Within r²SCAN with spin–orbit coupling, orthorhombic Sr₂OIF [Cmme] is found to have a valence spin splitting of 0.00 meV, a valence spin splitting coefficient α of 0.00 eV Å, a conduction spin splitting of 0.00 meV and a conduction spin splitting coefficient α of 0.00 eV Å.

Within r²SCAN with spin–orbit coupling, orthorhombic CaGeSe₂ [Pmn2₁] is found to have a valence spin splitting of 48 meV and a conduction spin splitting of 62 meV.

Within r²SCAN with spin–orbit coupling, monoclinic KBiMgS₃ [P2₁/m] is found to have a valence spin splitting of 0.00 meV, a valence spin splitting coefficient α of 0.00 eV Å, a conduction spin splitting of 0.00 meV and a conduction spin splitting coefficient α of 0.00 eV Å.

rhombohedral calcium metastannate [R-3c] was studied in r²SCAN with spin–orbit coupling, where its valence spin splitting equals 0.00 meV, its valence spin splitting coefficient α equals 0.00 eV Å, its conduction spin splitting equals 0.00 meV and its conduction spin splitting coefficient α equals 0.00 eV Å.

Within r²SCAN with spin–orbit coupling, Na2TaNbTe4 [P-6m2] is found to have a valence spin splitting of 300 meV and a conduction spin splitting of 25 meV.

Within r²SCAN with spin–orbit coupling, monoclinic KIn(SO₄)₂ [C2/m] is found to have a valence spin splitting of 0.00 meV, a valence spin splitting coefficient α of 0.00 eV Å, a conduction spin splitting of 0.00 meV and a conduction spin splitting coefficient α of 0.00 eV Å.

Within r²SCAN with spin–orbit coupling, orthorhombic CdZnO₂ [Pmn2₁] is found to have a valence spin splitting of 8 meV, a valence spin splitting coefficient α of 0.20 eV Å, a conduction spin splitting of 0.00 meV and a conduction spin splitting coefficient α of 0.08 eV Å.

Within r²SCAN with spin–orbit coupling, tetragonal Ba₁₃Sn₈Si₆As₂₂ [I-42m] is found to have a valence spin splitting of 7 meV, a valence spin splitting coefficient α of 0.17 eV Å and a conduction spin splitting of 0.00 meV.

Within r²SCAN with spin–orbit coupling, C16H10Br2F4N6O2 [P-1] is found to have a valence spin splitting of 0.00 meV, a valence spin splitting coefficient α of 0.00 eV Å, a conduction spin splitting of 0.00 meV and a conduction spin splitting coefficient α of 0.00 eV Å.

rhombohedral MgIn₂TiO₆ [R3] was studied in r²SCAN with spin–orbit coupling, where its valence spin splitting equals 5 meV and its conduction spin splitting equals 0.00 meV.

Within r²SCAN with spin–orbit coupling, rhombohedral BaSi(PO₄)₂ [R-3m] is found to have a valence spin splitting of 0.00 meV, a valence spin splitting coefficient α of 0.00 eV Å, a conduction spin splitting of 0.00 meV and a conduction spin splitting coefficient α of 0.00 eV Å.

Within r²SCAN with spin–orbit coupling, C12H15ClN2O2S [P-1] is found to have a valence spin splitting of 0.00 meV, a valence spin splitting coefficient α of 0.00 eV Å, a conduction spin splitting of 0.00 meV and a conduction spin splitting coefficient α of 0.00 eV Å.

orthorhombic Ca₃Ta₂O₈ [Cmce] was studied in r²SCAN with spin–orbit coupling, where its valence spin splitting equals 0.00 meV, its valence spin splitting coefficient α equals 0.00 eV Å, its conduction spin splitting equals 0.00 meV and its conduction spin splitting coefficient α equals 0.00 eV Å.

monoclinic BiOsSe [P2₁/c] was studied in r²SCAN with spin–orbit coupling, where its valence spin splitting equals 0.00 meV, its valence spin splitting coefficient α equals 0.00 eV Å, its conduction spin splitting equals 0.00 meV and its conduction spin splitting coefficient α equals 0.00 eV Å.

Within r²SCAN with spin–orbit coupling, monoclinic GeIrSe [P2₁] is found to have a valence spin splitting of 120 meV and a conduction spin splitting of 150 meV.

Within r²SCAN with spin–orbit coupling, CsPbPO4 [Pnma] is found to have a valence spin splitting of 0.00 meV, a valence spin splitting coefficient α of 0.00 eV Å, a conduction spin splitting of 0.00 meV and a conduction spin splitting coefficient α of 0.00 eV Å.